Computed values

compound  system  theory  remark  result
transfer of CH3N(CH3)CH2C(CH3)O from adsorbed Ni(CH3N(CH3)CH2C(CH3)O) onto the Al-terminated NiAl(100) surface leaving Ni as an adatom  -  rev-vdW-DF2  this method missed its lab check; an earlier saddle may be higher  activation barrier from the adsorbed reactant 0.51 eV
the reaction PH* → H* + P* on Al/Cu-terminated θ-CuAl2(101)  -  RPBE//rev-vdW-DF2  -  activation barrier from the adsorbed reactant 0.53 eV
dissociation of adsorbed MoOCl3 into adsorbed MoCl3 and O on Si-precovered Mo(110) (10.7 Si atoms per nm²)  A = 1.12 nm²  RPBE//rev-vdW-DF2  the surface itself rearranges; only an estimate, as no saddle converged; the top lies below the separated reactants or products  activation barrier from the adsorbed reactant -0.10 eV; energy of the transition state relative to the gas-phase reactant -0.75 eV; energy of the transition state less that on the clean surface, both relative to the gas 1.97 eV
reaction Ru(C6H6)(chd)* → Ru(chd)* + C6H6* on Ru(10-15) precovered with 1.2 chd per nm²  1.69 nm² cell, chd: 1,3-cyclohexadiene  r²SCAN+rVV10//rev-vdW-DF2  the same calculation in rev-vdW-DF2 missed its lab check on clean surfaces' barriers; an adsorbate's ring lies on the surface, and has nearly left its metal; DFT didn't follow the whole path  activation barrier from the adsorbed reactant 0.23 eV
elementary step *HCl → *Cl + *H on the Al/Ru-terminated (110) surface of RuAl  -  r²SCAN+rVV10//rev-vdW-DF2  the same calculation in rev-vdW-DF2 missed its lab check; the saddle is mainly another motion than the bond's breaking; the slab's lower magnetic state isn't used  activation barrier from the adsorbed reactant 0.03 eV; energy of the transition state relative to the gas-phase reactant -0.47 eV
the reaction SiH3CH3* → CH3* + SiH3* on Si-terminated TaSi2(10-12) precovered with 6.5 I per nm²  1.53 nm² cell  r²SCAN+rVV10//rev-vdW-DF2  the same calculation in rev-vdW-DF2 missed its lab check on clean surfaces' barriers; the surface itself rearranges; an adsorbed state may be short-lived; the barrier may be far too high, as the path may not begin at the reactant's lowest pose; the search may have missed a lower arrangement of the layer; only an estimate, as no saddle converged  activation barrier from the adsorbed reactant 1.88 eV
the reaction Ir(acac)3* → Ir(CH3C(O)CHC(CH2)O)(acac)2* + H* on Ir(100)  acac: acetylacetonate  r²SCAN+rVV10//rev-vdW-DF2  the same calculation in rev-vdW-DF2 missed its lab check  activation barrier from the adsorbed reactant 0.62 eV; energy of the transition state relative to the gas-phase reactant -3.30 eV
reaction Ti(CH3CH(CH3)O)* → Ti(CH3C(CH3)O)* + H* on Si/Ti-terminated C54-TiSi2(131) (axes a < b < c)  -  r²SCAN+rVV10//rev-vdW-DF2  the same calculation in rev-vdW-DF2 missed its lab check  activation barrier from the adsorbed reactant 1.01 eV
step Rh(acac)(CO)2* → Rh(CH3C(O)CHC(CH2)O)(CO)2* + H* on the (211) surface of rhodium precovered with 7.3 CO species per square nanometre  1.78 nm² cell, acac: acetylacetonate  optB88-vdW//rev-vdW-DF2  the same calculation in rev-vdW-DF2 missed its lab check on clean surfaces' barriers; the barrier may be too high, as the path starts above the reactants' lowest state  activation barrier from the adsorbed reactant 0.77 eV; energy of the transition state relative to the gas-phase reactant -1.63 eV
the reaction Al(N(CH3)2)I* → AlI* + N(CH3)2* on Al-terminated D023-ZrAl3(110)  -  r²SCAN+rVV10//rev-vdW-DF2  the same calculation in rev-vdW-DF2 missed its lab check  activation barrier from the adsorbed reactant 1.01 eV
the reaction Mo(NH3)(PF3)* → Mo(NH3)* + PF3* on Mo/N-terminated β-Mo2N(001)  -  optB88-vdW//rev-vdW-DF2  the same calculation in rev-vdW-DF2 missed its lab check; only an estimate, as no saddle converged; the top lies below the separated reactants or products  activation barrier from the adsorbed reactant -0.03 eV
the reaction AlH(CH3)2Cl* → Al(CH3)2Cl* + H* on Al/Cu-terminated η2-CuAl(001) (axes b < c < a)  -  RPBE//rev-vdW-DF2  -  activation barrier from the adsorbed reactant 0.64 eV
the reaction Mo(CH3NCH2)(N(CH3)2)* → Mo(N(CH3)2)* + CH3NCH2* on Si-terminated Mo3Si(110) precovered with 14.8 Si per nm²  1.35 nm² cell  optB88-vdW//rev-vdW-DF2  the same calculation in rev-vdW-DF2 missed its lab check on clean surfaces' barriers; the surface itself rearranges; the layer has a lower arrangement that the search missed; the saddle has no imaginary mode on a rigid slab  activation barrier from the adsorbed reactant 0.63 eV; reverse activation barrier from the separately adsorbed products 1.64 eV
SiH2I–I bond-breaking step SiH2I2* → SiH2I* + I* on Si-terminated NiSi2(111) with 5.2 CH2CHCH2 nm⁻² preadsorbed  A = 1.15 nm²  optB88-vdW//rev-vdW-DF2  the same calculation in rev-vdW-DF2 missed its lab check on clean surfaces' barriers; the surface itself rearranges; the layer has a lower arrangement that the search missed; the barrier may be too high, as the path starts above the reactants' lowest state; the layer rearranges into a higher form than its reference, and a lower one may exist; the search may have missed a lower arrangement of the layer; only an estimate, as no saddle converged  activation barrier from the adsorbed reactant 1.79 eV; reverse activation barrier from the separately adsorbed products 1.82 eV
CH3CH2I(a) → CH2CH2I(a) + H(a) on the Co(0001) facet  -  rev-vdW-DF2  this method missed its lab check; the path may rise further; only an estimate, as no saddle converged; a reactant or product has no intact minimum; further bonds break past the saddle  activation barrier from the adsorbed reactant 0.27 eV; energy of the transition state relative to the gas-phase reactant -0.80 eV
the reaction SiHCl3* → SiHCl2* + Cl* on Co/Si-terminated CoSi(100) precovered with 3.4 CO per nm²  1.17 nm² cell  RPBE//rev-vdW-DF2  an adsorbed state may be short-lived; only an estimate, as no saddle converged  activation barrier from the adsorbed reactant 0.34 eV